wurtzite-structure Al<sub>0.83</sub>Sc<sub>0.17</sub>N with 2.08% of its cation sites occupied by Gd, no applied stress, one quasirandom Al<sub>39</sub>Sc<sub>8</sub>GdN<sub>48</sub> supercell, single-domain homogeneous reversal by way of the h-BN-type structure by r²SCAN+rVV10 → spontaneous polarization P<sub>s</sub> (half the switched charge along c) 122.8 μC/cm², average anion displacement during polarization switching, measured against the cations 1.142 Å, effective charge of an anion over its travel -2.98 e
indium gallium oxide (amorphous, 2 In per 1 Ga), In atom (bonded to 7 O at 2.11 to 2.64 Å), no defects, quench #2 by DFT (r2SCAN) (remark: such values missed their lab check, which had only other elements; a learned potential made the glass) → ¹¹⁵In quadrupole coupling C_Q (eQV_zz/h) -176 MHz, quadrupolar asymmetry parameter η<sub>Q</sub> 0.14
amorphous SiO2 with 4.1 OH per nm², reaction O-H* + Ru(EtCp)2 → O-Ru(EtCp)* + EtCpH (Ru(EtCp)2 = bis(ethylcyclopentadienyl)ruthenium) at a full inhibitor layer of 2,2,6,6-tetramethyl-3,5-heptanedione (enol) (bound by Hthd + OH* → C11H19O2* + H2O; 1.4 per nm²), 1.45 nm² cell by r²SCAN+rVV10 (remark: not checked against measurements; one patch of a glass that a learned potential made; the reference layer relaxed to a lower form; the slab has a lower form) → transition-state energy relative to the separated reactants 2.33 eV, E<sub>TS</sub> − E<sub>IS</sub>, with the adsorbed state as initial state (IS) 3.19 eV, reaction energy from the separated reactants to the adsorbed products 1.62 eV, overall reaction energy, separated reactants to separated products 3.04 eV
gaseous SnMe2I2, name: diiododimethyltin by B2GP-PLYP-D3(BJ)//ωB97X-D3(BJ) (remark: not checked against measurements; probably a little low, as the bonds to iodine come out too short) → vertical detachment energy (VDE) of the anion 2.58 eV
second intermediate in the aqueous cleavage of the Ge-O bond of Ge(GeH3)3-OH (a cluster model of germanium) by HF2⁻, 3 further explicit waters, etchant at 1 mol/L, associative path; at this point: adduct by ωB97M-V/SMD//B3LYP-D4 → Wiberg bond index (WBI) for the Ge-O bond to the departing group 0.53, IAO net charge q(Ge) of the central atom 0.44 e, charge of the departing O atom in the intrinsic atomic orbital basis -0.81 e, Ge–F Wiberg index for the newly created bond 0.16
gas-phase ion-pair formation e⁻ + Zn(acac)2 → Zn(acac)⁺ + acac⁻ + e⁻, acac: acetylacetonato by r²SCAN-D4//ωB97X-D3(BJ) (remark: not checked against measurements) → thermodynamic threshold energy at 0 K 8.41 eV
amorphous In-Ga-Zn oxide (In:Ga:Zn = 2:1:1), In atom (bonded to 6 O at 2.11 to 2.47 Å), defect-free, quenched sample 3 by DFT (r2SCAN) (remark: such values missed their lab check, which had only other elements; a learned potential made the glass) → ¹¹⁵In quadrupole coupling C_Q (eQV_zz/h) -93 MHz, quadrupolar asymmetry parameter η<sub>Q</sub> 0.51
amorphous InGaZnO4, O atom (bonded to 2 In, 1 Ga and 1 Zn; 2.82 Å from the defect) at interstitial H (charge -1; as a hydroxyl; nearest metals Zn at 2.2 Å, Zn at 2.3 Å, Ga at 2.4 Å, In at 2.7 Å and In at 3.0 Å) by HSE06 on r²SCAN geometries (remark: such values missed their lab check; a learned potential made the glass; it may ionize in a larger cell; metals trap two of the electrons, and in HSE06 such forms are almost never as stable as charge +1; includes a lasting rearrangement of the glass) → ¹⁷O quadrupolar coupling constant C_Q 3.82 MHz
Co (space group P63/mmc), free-standing 0.58 nm diameter [0001] nanowire, 10 atoms per repeat, in a competing spin state with moments of up to 2.08 μB that sum to 20.2 μB by r²SCAN on rescaled PBEsol geometries (remark: not checked against measurements; a lower magnetic state may have been missed; another spin state competes) → ballistic conductance per unit cross-sectional area along the wire at room temperature 1.54 ×10¹⁵ S/m²
reaction PtCl2(CO)2(g) + 2 SiH3N(CH3)2(g) → PtSi(s) + 2 CH3NCH2(g) + SiCl2(g) + 2 CO(g) + 4 H2(g) by optB88-vdW//rev-vdW-DF2 (remark: this method missed its lab check, putting depositions too far uphill) → E<sub>elec</sub>(products) − E<sub>elec</sub>(reactants) 2.50 eV, Gibbs free energy of reaction at 200 °C and 1 bar partial pressure of each gas -1.85 eV, Gibbs free energy of reaction at 300 °C and 1 bar partial pressure of each gas -2.62 eV, Gibbs free energy of reaction at 400 °C and 1 bar partial pressure of each gas -3.40 eV
thermal ALD cycle RhCp(CO)2/purge/N<sub>2</sub>O/purge for Rh growth on Rh(111), doses: 10 Pa for 2 s then 100 Pa for 10 s, with 5 s purges by a mean-field microkinetic model on RPBE//rev-vdW-DF2 (worse than guessing on published processes) (remark: this model missed its lab check; the model has no sink for the precursor's carbon, so any that stays limits growth; no sign that the precursor is stable) → maximum ALD window temperature in a 50–400 °C scan 400 °C
Lu5Si3C (space group P63/mcm), r2SCAN structure by HSE06 + Boltzmann transport with a constant mean free path (remark: not checked against measurements) → orbital magnetoresistance with the field perpendicular to the current (three-axis average, field × mean free path = 100 T nm) 2.9 %, orbital magnetoresistance with the field perpendicular to the current (three-axis average, field × mean free path = 1000 T nm) 63 %, longitudinal orbital MR (three-axis average, field × mean free path = 100 T nm) 1.5 %, longitudinal orbital MR (three-axis average, field × mean free path = 1000 T nm) 23 %